Computed values

Crystal, Space group, System, Functional, Remark, Result
MoP₂, Cmc2₁, -, SCAN+rVV10, -, DOS within ~0.4 eV of EF 0.163 states/eV per atom
Ca₄Sr₂Ba, P3m1, "(112̄0) surface plane, d_slab = 6.0 Å", HSE06, -, DOS within ~0.2 eV of EF 1.255 states/eV per atom
PtB, P3̄m1, "(101̄0) surface plane, d_slab = 10.6 Å", r²SCAN, -, avg. NN distance rNN 2.029 Å; slab thickness d between the centres of the outermost atoms 8.607 Å; shortest interatomic contact 1.893 Å
Zn₂Ir₃La, P6/mmm, "neutral V_Ir center, 36-atom supercell", HISS, -, DOS within ~0.4 eV of EF 0.422 states/eV per atom
SnMgK₂Te₄, I4̄2m, "(100) surface plane, d_slab = 8.6 Å", r²SCAN, -, valence band maximum below the vacuum level 5.82 eV
Pd₄CaSr₂Sb₃, P4̄m2, -, r²SCAN, -, DOS within ~0.4 eV of EF 0.422 states/eV per atom
PdCo₃, P4/mmm, "neutral Bᵢ center, 32-atom supercell", GGA-PBEsol, -, DOS within ~0.4 eV of EF 1.064 states/eV per atom; spin polarization near EF -61.94 %; largest on-site spin moment 1.777 μ_B
HfBaAs₂, R3̄m, "(112̄0) surface plane, d_slab = 6.0 Å", mBEEF, -, work function Φ 3.44 eV
Y4CuIn, P21/m, -, LDA, -, DOS within ~0.4 eV of EF 1.072 states/eV per atom
AlB₅N₆, C2, "In_B center (site 2 of 3), 1 out of 20", r²SCAN, -, energy of substitution 5.98 eV
Nb8N, P42/mnm, "Ti substituting for Nb (14-fold site), 1 in 32", r²SCAN, -, DOS within ~0.4 eV of EF 0.899 states/eV per atom
VW2Si6, I4/mmm, "Mn substituting for V, 1 in 4", r²SCAN, -, DOS within ~0.4 eV of EF 0.215 states/eV per atom
A15 Nb3Ge, Pm-3n, -, vdW-DF3-opt1, -, DOS within ~0.4 eV of EF 1.110 states/eV per atom
SnTi₂, Pnma, "(001) surface plane, d_slab = 17.1 Å", SG4, -, work function Φ 3.36 eV
B5P2As2Sb, Imm2, "Hg substituting for B (next to 2 As and 2 Sb), 1 in 25", r²SCAN+D3(BJ), -, energy of substitution 3.65 eV
Cs2MnF2Cl4, I4/mmm, "neutral Mn vacancy, 36-atom cell, from the pure elements", GGA-PBEsol, doubtful: the cell's symmetry or starting geometry may have kept it from a lower structure, formation energy E_f 10.60 eV
Lu₂Ge₂O₇, C2/m, -, HSE06, -, shortest interatomic contact 1.739 Å
Al₃CuAu₂Hf₃, P6̄2m, -, GGA-PBEsol, without LO-TO splitting, highest Γ-point phonon frequency 341 cm^-1
Zr₂Si, I4/mcm, -, MVS, -, DOS within ~0.4 eV of EF 0.470 states/eV per atom
Cu₆Pt, R3̄m, "(101̄1) surface plane, d_slab = 3.5 Å", r²SCAN, -, γ_surf 1.67 J/m^2
PtK₂RbO₄, I4̄m2, "(100) surface plane, d_slab = 12.7 Å", WC, -, work function Φ 4.25 eV
Al₂PdPtZr₂, P6̄m2, "Au_Pd center, 1 out of 6", HSE06, doubtful, energy of substitution 0.41 eV
vacancy-ordered double perovskite K2TiCl6, Fm-3m, "neutral Cu interstitial, 36-atom cell", TASK, -, total spin moment ms of the cell 1 μ_B; largest on-site spin moment 0.309 μ_B
Hf₈CN₄, R3̄m, "O_N center (site 2 of 2), 1 out of 8", r²SCAN, -, DOS within ~0.4 eV of EF 0.430 states/eV per atom
Sr2ZnHg2Al, P-6m2, -, GGA-PBEsol, -, DOS within ~0.4 eV of EF 0.594 states/eV per atom
ZrCl₂I₂, P2/c, "neutral V_Cl center, 30-atom supercell", r²SCAN+D3(BJ), -, total spin moment ms of the cell 1 μ_B; largest on-site spin moment 0.455 μ_B
Ni₂HfSi₂, I4/mmm, "Ca_Hf center, 1 out of 5", r²SCAN, -, energy of substitution 0.87 eV
MnTlSbI₆, P312, -, r²SCAN, -, volume per atom 42.8 Å^3/atom
IrZrBa, P4/nmm, "(100) surface plane, d_slab = 7.0 Å", LDA, -, DOS within ~0.2 eV of EF 1.531 states/eV per atom
Al₂NiO₄, Imma, "neutral Ni_Al center (6-fold site), 28-atom supercell", r²SCAN, -, total spin moment ms of the cell 9 μ_B; largest on-site spin moment 1.538 μ_B
Zn₄Pt₄Sr₃, I4̄3m, -, AM05, -, DOS within ~0.4 eV of EF 0.371 states/eV per atom
GaMoO₃, C2/c, -, r²SCAN+rVV10, not the ground state, electron effective mass m* 0.39 m₀